Calculated properties

DFT (PBEsol) run on strontium titanium tin oxide Sr2TiSnO6 in I4/m, (100) slab, 11.2 Å slab finished: average distance from each atom to its closest neighbor = 2.044 Å, z_max − z_min of the slab's atomic positions = 10.60 Å, minimum interatomic distance = 1.753 Å
DFT-LDA run on (001)-oriented calcium carbide surface in Cmcm, 4.8 Å slab finished: work function φ = 2.94 eV
PET-OMat-S (machine-learned potential) run on (110)-oriented Ge2N2O surface in Cmc2_1, 14.8 Å slab finished: surface energy σ = 1.31 J m⁻²
DFT (PBE) run on lithium hafnium zirconium oxide Li4HfZrO6 in C2 finished: volume per atom = 10.3 Å³/atom
DFT (PBEsol) run on KO3Cl, (010)-oriented slab, about 11 Å thick, with selenium in place of the outermost oxygen finished: ionization energy = 5.93 eV
DFT (PBEsol) run on (100)-oriented beta-gallium oxide surface, 6.0 Å slab finished: ionization energy = 7.10 eV
SevenNet-0 (machine-learned potential) run on Hf4C3N in Pm-3m finished: E_form = -1.24 eV/atom
DFT (PBEsol) run on Co-Cu compound CoCu2 in Fm-3m, (311) slab, 4.9 Å slab finished: calculated band gap E_g = 0.00 eV